With r2SCAN+D3(BJ), we obtain for a 2D form of Hf3ZrSe6Te2 in Cm (2 layers) a mean distance to the nearest neighbour of 2.697 Å, a height between the outermost atoms of 9.860 Å and a mean spacing of the layers of 6.417 Å.